Computed values

According to PET-OMAD-S (machine-learned potential), CaMgPd2Si2 (P-3m1) has a V/N of 18 Å³ per atom.
According to HSE06, NaCaScF6 (P3) has a V/N of 11 Å³ per atom.